{"formula": "TaIrCo2", "sg": "P4/mmm", "xc": "GGA-PBEsol", "calculated density [g/cm³]": 16.07, "mean nearest-neighbour distance [Å]": 2.612, "lattice parameter a [Å]": 3.720, "c [Å]": 3.668, "avg. NN distance at the Ir site (12 neighbors) [Å]": 2.618}